Computed values

Compound & System & Functional & Remark & Result \\
\hline
clean Ru(0001) & C atom (bonded to 3 H and Si) of intact adsorbed SiMeCl3, coverage 0.99 per nm² & r2SCAN ΔSCF on r2SCAN+rVV10 geometries & its lab check passed, but had no case like this; at best metastable, as a reacted form is lower & C 1s binding energy (referenced to the Fermi level, calibrated to one measured line) 284.77 eV \\
monoclinic HfO₂(1̄11) hydroxylated to 2.3 bridged and 2.3 terminal OH groups/nm² & C atom (in C12H29N3Ta; bonded to N and 3 C) of the adsorbed product of the step O-H* + Ta(NtBu)(NEt2)3 → O-Ta(NtBu)(NEt2)2* + HNEt2, coverage 0.76 per nm² & r2SCAN ΔSCF on r2SCAN+rVV10 geometries & its lab check passed, but had no case like this; the product may have lower forms & C 1s core-level binding energy (CLBE, from the surface's pre-adsorption vacuum level, aligned to one measured peak) 290.66 eV \\
α-cristobalite SiO2(101) with 4.9 single silanols per nm² & C atom (in a molecule with no bond to the surface; bonded to 3 H and O; one of 2 alike) of intact adsorbed SiMe2(OMe)2, coverage 0.61 per nm² & PBEsol ΔSCF on r2SCAN+rVV10 geometries & its lab check passed, but had no case like this & C 1s core-level binding energy (CLBE, from the surface's pre-adsorption vacuum level, aligned to one measured peak) 291.99 eV \\
clean Co(0001) & C atom (bonded to 3 H and Al) of intact adsorbed AlMe2Cl, coverage 1.19 per nm² & PBEsol ΔSCF on r2SCAN+rVV10 geometries & its lab check passed, but had no case like this; partly dissociated, with a bond stretched by over 18%; at best metastable, as a reacted form is lower; the hole is probably overscreened in this small cell & C 1s binding energy (referenced to the Fermi level, calibrated to one measured line) 283.59 eV \\
Si(100)-(2×1), with one NH2 and one H on each dimer, and every NH2 on the same side of the row & C atom (bonded to 3 H and Al; one of 2 alike) of intact adsorbed AlMe2(OiPr), coverage 0.85 per nm² & HSE06 ΔSCF on r2SCAN+rVV10 geometries & its lab check passed, but had no case like this & C 1s core-level binding energy (CLBE, from the surface's pre-adsorption vacuum level, aligned to one measured peak) 287.38 eV \\